Computed values

Formula  Space group  Case  Method  Remark  Result
K2H6CoP2O8  C2/m, #12  S-on-O substitution (2-fold site), 1 out of 16  r²SCAN+rVV10  -  net spin magnetic moment per cell 6 Bohr magnetons; max. atomic spin moment ms 2.668 Bohr magnetons
ZnCaSi2O6 clinopyroxene  -  Fe-on-Si substitution, 1 out of 8  r²SCAN  -  net spin magnetic moment per cell 4 Bohr magnetons; max. atomic spin moment ms 2.994 Bohr magnetons
YInO3  P63cm  Pb substituting for In, 1 in 6  LDA  doubtful  net spin magnetic moment per cell 0.000 Bohr magnetons; max. atomic spin moment ms 0.000 Bohr magnetons
SrLi2Na2P2  R-3m, #166  neutral P vacancy, supercell size: 49 atoms  r²SCAN  doubtful  net spin magnetic moment per cell 0.250 Bohr magnetons; max. atomic spin moment ms 0.009 Bohr magnetons
cubic antiperovskite Ca3GeO  Pm-3m, #221  C-on-O substitution, 25% C doping  r²SCAN  doubtful: the moment doesn't fit the electron count, so bands are partly filled on this k-mesh  net spin magnetic moment per cell 0.889 Bohr magnetons; max. atomic spin moment ms 0.486 Bohr magnetons
zinc metasilicate  R32, #155  neutral Si vacancy, supercell size: 40 atoms  PBEsol+D3(BJ)  -  net spin magnetic moment per cell 3.989 Bohr magnetons; max. atomic spin moment ms 0.409 Bohr magnetons
Mg2SiO4  P-3m1  C substituting for O (site 1 of 2), 1 in 24  r²SCAN  -  net spin magnetic moment per cell 2 Bohr magnetons; max. atomic spin moment ms 0.968 Bohr magnetons
NiTeO2  P1, #1  neutral Ni vacancy (site 4 of 4), supercell size: 32 atoms  PBEsol  doubtful: the moment doesn't fit the electron count, so bands are partly filled on this k-mesh  net spin magnetic moment per cell 1.723 Bohr magnetons; max. atomic spin moment ms 1.125 Bohr magnetons
wurtzite gallium arsenide  -  Ta-on-Ga substitution, 1 out of 24  AM05  doubtful: the moment doesn't fit the electron count, so bands are partly filled on this k-mesh  net spin magnetic moment per cell 1.75 Bohr magnetons; max. atomic spin moment ms 0.925 Bohr magnetons
alpha-W2La2O9  -  Y-on-W substitution (6-fold site), 1 out of 4  r²SCAN+rVV10  -  net spin magnetic moment per cell 3 Bohr magnetons; max. atomic spin moment ms 0.722 Bohr magnetons
Ba4SeTe3  Cmmm  P substituting for Se, 1 in 4  PBEsol  -  net spin magnetic moment per cell 1 Bohr magnetons; max. atomic spin moment ms 0.555 Bohr magnetons
FeAgRb2F6  Fm-3m, #225  Hg-on-Ag substitution, 1 out of 4  PBEsol+SOC  not the ground state; doubtful  net spin magnetic moment per cell 18.97 Bohr magnetons
NaMg2AlS4  I-42m  neutral Mg-on-Al antisite, 64-atom cell  PBEsol+D3(BJ)  -  net spin magnetic moment per cell 0.996 Bohr magnetons; max. atomic spin moment ms 0.100 Bohr magnetons
CoCr4InSe8  F-43m, #216  neutral Co on the Se site (next to 1 Co and 3 Cr), supercell size: 28 atoms  HSE06  doubtful  net spin magnetic moment per cell 18.89 Bohr magnetons; max. atomic spin moment ms 3.447 Bohr magnetons
thortveitite-type scandium pyrogermanate  -  Li-on-Ge substitution, 1 out of 6  r²SCAN  -  net spin magnetic moment per cell 3 Bohr magnetons; max. atomic spin moment ms 0.695 Bohr magnetons
GaAgFr2F6  Fm-3m, #225  Cd-on-Ga substitution, 1 out of 4  r²SCAN+rVV10  -  net spin magnetic moment per cell 1 Bohr magnetons; max. atomic spin moment ms 0.207 Bohr magnetons
Al3B2As5  I-4m2  neutral Al vacancy (site 1 of 2), 50-atom cell  PBEsol  doubtful  net spin magnetic moment per cell 0.083 Bohr magnetons; max. atomic spin moment ms 0.014 Bohr magnetons
Sc3BPb  R-3m, #166  Mg-on-Pb substitution, 1 out of 7  r²SCAN  -  net spin magnetic moment per cell 0.067 Bohr magnetons; max. atomic spin moment ms 0.002 Bohr magnetons
Rb2MgZnF6  P4/mmm  Ga substituting for Zn, 1 in 4  mBEEF  -  net spin magnetic moment per cell 1 Bohr magnetons; max. atomic spin moment ms 0.561 Bohr magnetons
GeSiO4  Cmmm  P substituting for O (next to 2 Ge and 1 Si), 1 in 32  PBEsol  -  net spin magnetic moment per cell 1 Bohr magnetons; max. atomic spin moment ms 0.398 Bohr magnetons
ZnCdMg2O4  P4/mmm, #123  neutral Cd vacancy, supercell size: 32 atoms  PBEsol  doubtful: the moment doesn't fit the electron count, so bands are partly filled on this k-mesh  net spin magnetic moment per cell 1.031 Bohr magnetons; max. atomic spin moment ms 0.183 Bohr magnetons
TaLa2KO6  R3, #146  W-on-Ta substitution, 1 out of 4  PBEsol  -  net spin magnetic moment per cell 1 Bohr magnetons; max. atomic spin moment ms 0.363 Bohr magnetons
antimony telluroiodide  C2/m, #12  neutral Te on the Sb site, supercell size: 36 atoms  r²SCAN+D3(BJ)  -  net spin magnetic moment per cell 1 Bohr magnetons; max. atomic spin moment ms 0.318 Bohr magnetons
δ-strontium metasilicate  -  Fe-on-Si substitution (site 3 of 3), 1 out of 6  HLE17  doubtful: the run may have ended in a false, metastable or unconverged electronic or spin state  net spin magnetic moment per cell 0.000 Bohr magnetons; max. atomic spin moment ms 0.071 Bohr magnetons